Calculated properties

With GGA-PBEsol, we obtain for Zr4NbGa3 (space group I4/mcm) an average DOS within approximately ±0.4 eV of the Fermi level of 0.951 states/eV per atom.